Simulation summary

With hybrid DFT (HSE06), we obtain for Ca on Ga's site next to Fe on Ga's site in wurtzite GaN (P63mc) (charge -1, spin 5/2, about Cs symmetry, nucleus: Ga with 4 N at 1.90 to 1.96 Å, 3.21 Å from the atom with the most spin, mean of 2 alike) (remark: the isotropic part lacks core polarization) a gallium-69 hyperfine parameter along the principal axis of weakest coupling of 7.28 MHz, a middle principal value of A(⁶⁹Ga) by magnitude of 7.85 MHz and a largest-magnitude principal value of the ⁶⁹Ga hyperfine tensor of 12.0 MHz.